Simulation summary

adsorbed Al(CH$_3$CH(CH$_3$)O)Cl$_2$ on γ-TiAl(110) with Al termination
functional: r2SCAN+rVV10//rev-vdW-DF2
remark: the same calculation in rev-vdW-DF2 missed its lab check on binding energies; the slab's lower magnetic state isn't used
adsorption free energy in the harmonic approximation at 200 °C and 10 Pa: -1.36 eV
adsorption free energy in the harmonic approximation at 300 °C and 10 Pa: -1.07 eV
adsorption free energy in the harmonic approximation at 400 °C and 10 Pa: -0.79 eV

breakdown of Mo(CH$_2$CHCH$_2$)(CO) already adsorbed on molybdenum (321) into Mo(CO)* and CH$_2$CHCH$_2$*
functional: rev-vdW-DF2
remark: this method puts whole depositions too far uphill
surface reaction energy ΔE, each adsorbate in its own cell: 0.13 eV

fluorinated β-Ga$_2$O$_3$(010) with 11.6 F/nm², reaction Ga(Me2amd)* + F* + H(Me2amd)(g) → Ga(Me2amd)2* + HF(g) (Me2amd = N,N'-dimethylacetamidinate) at a top Ga atom (originally bonded to 3 F and 2 O), 1.37 nm² supercell
functional: HSE06-D3(BJ)//r2SCAN+rVV10
remark: not checked against measurements; a state may be metastable; the surface is metastable, as it has a lower form
reaction energy of the ligand uptake step: 0.15 eV

adsorbed titanium cluster of 5 atoms on clean α-Al$_2$O$_3$(0001), prior to any reaction with the substrate
functional: r2SCAN+rVV10
remark: this method missed its lab check; a much lower form may have been missed
energy of the heaped or upright form less the flat-lying form: 1.57 eV

coincidence interface of Cu(111) with Ta-terminated rock-salt TaN(111), surface cell ratio 13:9, misorientation 13.9°, ε1 = -2.3% and ε2 = -2.3% in TaN
functional: r2SCAN+rVV10
remark: the same calculation in r2SCAN missed its lab check; an idealized interface; the partner has distorted
W$_{ad}$: 4.71 J/m^2

Si in Fd$\bar{3}$m, recoiling Si atom, E$_{PKA}$ = 11.9 eV, one run, T = 0 K, 144 atoms, CN = 4 (Si), initial velocity along [0.69 1 -0.38], 54° off the PKA→bonded neighbor vector, impact parameter b = 1.2 Å to Si 4.3 Å ahead
functional: r²SCAN
remark: not checked against measurements
highest potential energy of any trajectory frame, referenced to the ideal crystal: 10.81 eV

LaF$_3$ (0001) surface, reaction La* + 3 F* + SiI4(g) → La vacancy + LaF2I(g) + SiFI3(g) at a top La atom (originally bonded to 9 F), 1.33 nm² supercell
functional: RPBE//r2SCAN+rVV10
remark: r2SCAN+rVV10 missed its lab check on which materials etch
overall ΔE per removed atom: 2.62 eV

clean W(110) surface, bis(cyclopentadienyl)dihydridomolybdenum adsorbed on a full inhibitor layer of acetylacetone (enol) (bound by Hacac → C5H7O2* + ½ H2; 2.7 per nm²), less one molecule per cell,, surface cell area 1.48 nm²
functional: transition-state theory on optB88-vdW//r2SCAN+rVV10
remark: not checked against measurements; with estimated vibrations
molecular desorption activation energy from the local Arrhenius slope at 250 °C: 2.03 eV
lg(k$_{des}$/s⁻¹), molecular desorption, T = 150 °C: -6.3
lg(k$_{des}$/s⁻¹), molecular desorption, T = 250 °C: -1.6
lg(k$_{des}$/s⁻¹), molecular desorption, T = 350 °C: 1.5